First-principles data

Ge(110) with a full top-site H termination (one H per top Ge atom) after adsorbing 2.9 HCl per nm² (surface area of 1.36 nm² per cell) was studied in r²SCAN+rVV10 (remark: a rebuilt layer, which a real surface needn't reach; from a provisional projection), where its pre-modification mean ICOHP of intact back bonds to Ge for lifted surface Ge coordinated by 2 added Cl equals -5.32 eV and its mean ICOHP of unbroken backbonds to Ge after surface modification (lifted surface Ge bound to 2 of the added Cl atoms) equals -5.41 eV.